First-principles data

HSE06 with spin–orbit coupling predicts that p-type carriers in Ga2TeSe4 (I4/m) has a highest power factor over relaxation time (300 K) of 17 ×10¹⁰ W/(m K² s), a highest power factor over relaxation time (600 K) of 45 ×10¹⁰ W/(m K² s) and a highest power factor over relaxation time (900 K) of 61 ×10¹⁰ W/(m K² s). r2SCAN with HSE06 band edges gives interstitial O in fergusonite lutetium tantalate (C2/c) (remark: further charges may be stable) an emission width at 300 K (hole capture at charge -1) of 0.79 eV. r2SCAN gives Sr2Ir4GaSi3 (P-4m2) an energy above hull of 53 meV/atom. r2SCAN with spin–orbit coupling gives Mn3Ni12Ga (P4/mmm) a magnetic anisotropy constant of -0.083 MJ/m³ and a magnetic anisotropy energy of -0.0066 meV per magnetic atom. r2SCAN+U predicts that MgCo3FeO8 (C2/m) has a nearest neighbours (Co–O) of 1.87 Å, a nearest neighbours (Fe–O) of 2.01 Å and a nearest neighbours (Mg–O) of 2.09 Å. r2SCAN+rVV10 with HSE06 band edges predicts that a Cd2GeAs4 (001)/GeAsSe (001) heterostructure has a valence offset (film less substrate) of 1.25 eV and a conduction offset (film less substrate) of -0.23 eV. r2SCAN with spin–orbit coupling predicts that VRhSi (Pnma) has a magnetic anisotropy constant of 0.67 MJ/m³ and a magnetic anisotropy energy of 0.17 meV per magnetic atom. r2SCAN+rVV10 gives NiAl(110) on Mo2C(101) (ζ-Fe2N structure) a work of separation of 3.14 J/m², a work of adhesion (at most twice the metal's surface energy) of 3.14 J/m² and a contact angle of 43 degrees. r2SCAN predicts that RhAsSe (P213) has an electron polaron mass of 0.55 m_e. r2SCAN with spin–orbit coupling predicts that CoNiPdPt (I-4m2) has a magnetic anisotropy constant of -4.82 MJ/m³ and a magnetic anisotropy energy of -0.80 meV per magnetic atom. r2SCAN with spin–orbit coupling gives LiMnAs (P4/nmm) an orbital moments (spins along c, Mn) of 0.016 μB and an orbital moments (spins along a, Mn) of 0.013 μB. r2SCAN predicts that YZn3Mn4O12 (Im-3) has a Curie temperature of 171 K, a mean field temperature of 192 K, a Curie Weiss temperature of 192 K, a magnon bandwidth of 41 meV, a spin wave stiffness of 167 meV Å² and an exchange stiffness of 4.4 pJ/m. r2SCAN with HSE06 band edges gives Cu at the Mg position in magnesium selenite (Pnma) a zero phonon line (hole capture at charge -1) of 2.81 eV, a relaxation energy (hole capture at charge -1) of 0.78 eV, a mean phonon energy (hole capture at charge -1) of 55 meV, an emission peak if radiative (hole capture at charge -1) of 2.03 eV and an emission width at 300 K (hole capture at charge -1) of 0.55 eV. r2SCAN gives Ir-193 Mossbauer data on TiIrPt2 (P4/mmm) a quadrupole splitting (Ir) of -0.92 mm/s, a field gradient Vzz (Ir) of -5.99 ×10²¹ V/m² and a field gradient's asymmetry (Ir) of 0.00. r2SCAN gives CdAl4As4Se (R3m) a hole polaron mass of 0.75 m_e. r2SCAN predicts that dysprosium formate (R3m) has a rms displacement along one axis at 0 K (Dy) of 0.031 Å, a rms displacement along one axis at 0 K (H) of 0.145 Å, a rms displacement along one axis at 0 K (C) of 0.061 Å and a rms displacement along one axis at 0 K (O) of 0.063 Å.